First-principles data

With PBE+D4, we obtain for HgGa7As8 in Cm (close dopant pair) (remark: doubtful) an interaction energy of the pair (negative for attraction) of 0.061 eV. With r2SCAN+rVV10, we obtain for SnAl7Se6S2 in P3m1 (close dopant pair) (remark: doubtful: it includes the strain energy of another functional's geometry) an interaction energy of the pair (negative for attraction) of 0.075 eV.